Computed values

- first transition state in the aqueous oxidation of the Si-Si bond of SiF3-SiH2PH2 (a cluster model of phosphorus-doped silicon) by H2O2, 3 further explicit waters, etchant at 1 mol/L, multistep oxidation; at this point: Si-O forms: ωB97M-V/SMD//B3LYP-D4 Si-Si Wiberg bond order (bond to the leaving group) 0.91, intrinsic atomic orbital charge on the central Si 1.65 e, intrinsic atomic orbital charge on the leaving Si 0.32 e, Si-O Wiberg bond order (forming bond) 0.24
- monoclinic zirconium dioxide, complex of a vacant O site and substitutional Ga on the Zr site (VO–GaZr), most favourable atomic arrangement for each defect charge: DD-r2SCAN (remark: not checked against measurements) relaxation volume (charge +2, Fermi level at the valence band top) -3.5 Å³, relaxation volume (charge +2, Fermi level at the conduction band bottom) -2.9 Å³
- 4H-silicon carbide, complex of substitutional P on the Si site and a C-on-Si antisite (PSi–CSi), most favourable atomic arrangement for each defect charge: r²SCAN (remark: not checked against measurements) lowest principal value of the elastic dipole (positive if it expands the crystal) (charge -1, Fermi level at the valence band top) -17.9 eV, middle principal value of the elastic dipole (positive if it expands the crystal) (charge -1, Fermi level at the valence band top) -14.4 eV, highest principal value of the elastic dipole (positive if it expands the crystal) (charge -1, Fermi level at the valence band top) 3.7 eV
- clean rutile GeO$_2$ (110) surface, ordered monolayer of the alcohol C4H10O (R-OH → RO* + H*, R = butyl, H* on a surface anion), Γ = 3.74 molecules nm⁻², 2/cell: rev-vdW-DF2 (remark: this kind of calculation missed its lab check; sensitive to the slab's thickness; such changes were mostly too negative; protons moved, so the layer isn't quite the equation's product) change in work function on coating (the step in the vacuum level, with no band bending) -2.28 eV
- O vacancy with added H and NH2 near the interface of SiO2 on Si(001) (model 2), distance from interface 1 into the Si: 0.8 Å: HISS (remark: one site in one model; a lower structure may be missing; not checked against measurements) passivation reaction energy (negative if exothermic) exchanging atoms with H2 molecules and N2 molecules (Fermi level at mid-gap of Si) -0.95 eV, passivation reaction energy (negative if exothermic) from NH3 (Fermi level at mid-gap of Si) 0.27 eV
- Ga vacancy near the Al$_2$O$_3$/Ga-terminated GaAs(001) interface, 9.0 Å into the GaAs from interface 2, the lower cation-terminated (001) face of GaAs against Al2O3, at a site bonded to 4 As: r²SCAN (remark: one site in one model; the defect moves or rebonds away from this site; not converged with the cell's size; the same calculation in HSE06 missed its lab check) effective correlation energy U (charge 0) -0.97 eV, effective correlation energy U (charge -1) 0.54 eV
- alpha-Al2O3 (R-3c), Ca on Al's site next to Cl on O's site, charge +1, spin 1/2, about C1 symmetry, nucleus: Cl with 3 Al at 2.13 to 2.24 Å and 1 Ca at 2.51 Å, part of the defect, 6.03 Å from the atom with the most spin: HSE06 (remark: the isotropic part lacks core polarization; in a test radical the isotropic part was over 25% off the all-electron value) isotropic ³⁵Cl hyperfine coupling a 0.51 MHz, axial ³⁵Cl hyperfine coupling b (A∥ = a + 2b) 0.53 MHz
- amorphous oxide with a metal composition of In:Ga:Zn = 1:3:6, Zn atom (bonded to 5 O; 3.82 Å from the defect) at interstitial H (charge +1; as a hydroxyl; nearest metals Ga at 2.4 Å, Zn at 2.6 Å, Zn at 2.6 Å, Ga at 2.8 Å and Zn at 3.1 Å): r²SCAN (remark: not checked against measurements; a learned potential made the glass; without the cell's charged background, about 0.2 eV higher per unit of positive charge; with the core hole its sign may differ) initial-state Zn 1s binding-energy shift (relative to its element's mean in the defect-free film) -0.35 eV, initial-state Zn 1s binding-energy shift (relative to the same atom without the defect) -0.02 eV
- amorphous InZnO_x (In/Zn = 2/1), O atom (bonded to 1 In and 2 Zn; 1.71 Å from the defect) at interstitial H (charge +1; as a hydroxyl; nearest metals Zn at 2.5 Å, In at 2.6 Å, In at 2.6 Å, Zn at 2.7 Å and In at 2.8 Å): r²SCAN (remark: not checked against measurements; a learned potential made the glass; without the cell's charged background, about 0.2 eV higher per unit of positive charge; with the core hole its sign may differ) initial-state O 1s binding-energy shift (relative to its element's mean in the defect-free film) 0.07 eV, initial-state O 1s binding-energy shift (relative to the same atom without the defect) 0.34 eV
- rutile tin dioxide (P4$_2$/mnm), substitutional Fe on the Sn site (FeSn), net magnetization 4 μB (q = 0), 5 μB (q = -1): DD-r2SCAN + one-dimensional multiphonon theory with HSE06 coupling (remark: from an extrapolated curve; other routes probably dominate; such values missed their lab check badly, and real capture can be far faster) direct multiphonon capture cross-section at 300 K (hole capture at charge -1) 9.4e-18 cm²
- aqueous [FeCl2(OH)(H2O)2]⁻, trigonal bipyramidal, quintet: B3LYP-D4/C-PCM with no outer waters bond length from Fe to Cl 2.401 Å, bond length from Fe to hydroxide 1.929 Å, shortest bond length from Fe to water 2.274 Å, longest bond length from Fe to water 2.287 Å
- Si$_{0.5}$Ge$_{0.5}$(100) passivated with OH on the Si end and H on the Ge end of every dimer, switching sides from one dimer to the next in the row, C atom (in C4F6; bonded to 2 C and F) of reacted hexafluorobutadiene (inserted into a surface Ge-Si bond), adsorbed at an areal density of 0.82/nm²: r2SCAN on r2SCAN+rVV10 geometries (remark: one random arrangement of the alloy; other products may be lower; less sure, as electrons probably drifted into a level that the hole pulls down) Bader charge of C (with the core hole, counting its charge) -0.52 e, adsorbate's gain of Bader electrons with the core hole (which overstates the charge transfer) 0.31
- zinc-blende ZnS, interstitial Mn diffusion, path: the lowest for long-range travel, charge +2: r²SCAN (remark: not checked against measurements) lowest principal value of the saddle's elastic dipole less the ground state's orientation average (positive if it expands the crystal) -1.6 eV, middle principal value of the saddle's elastic dipole less the ground state's orientation average (positive if it expands the crystal) 2.0 eV, highest principal value of the saddle's elastic dipole less the ground state's orientation average (positive if it expands the crystal) 2.0 eV
- H$_3$PO$_4$-mediated Si–O bond scission in the SiO$_2$ model cluster Si(OH)$_2$F-OSiH$_3$ in water, explicit solvation by 3 further H2O, 1 mol dm⁻³ etchant, by an associative mechanism: ωB97M-V/SMD//B3LYP-D4 (remark: this method missed its lab check) Gibbs energy of the intermediate relative to the separated reactants (adduct, 25 °C) 26.9 kJ/mol
- ordered Hf$_{0.5}$Zr$_{0.5}$O$_2$ (Cmmm), substitutional As on the O site (AsO), occupying the 4g lattice site, whose first shell has 1 hafnium and 2 zirconium atoms at 2.10 Å on average, with atoms taken from and returned to the pure elements: HSE06 (remark: not checked against measurements) formation energy with Fermi level in mid gap 7.06 eV, most stable charge with Fermi level in mid gap 5 e, formation energy with Fermi level at valence band top (charge +5) -6.34 eV, formation energy with Fermi level at valence band top (charge +3) -0.94 eV, formation energy with Fermi level at valence band top (charge -1) 12.00 eV
- wurtzite gallium nitride, complex of substitutional Fe on the Ga site and substitutional Be on the Ga site (FeGa–BeGa), charge 0, spin 3, about C1 symmetry, nucleus: Fe with 4 N at 1.96 to 1.98 Å, part of the defect and with the most spin: DD-PBE0 on HSE06 geometries (remark: transition-metal guests' couplings missed their lab check; a state with opposed spins is lower; not HSE06's ground state; the orbital term is left out, and may be large) isotropic ⁵⁷Fe hyperfine coupling a -12.1 MHz, axial ⁵⁷Fe hyperfine coupling b (A∥ = a + 2b) -0.05 MHz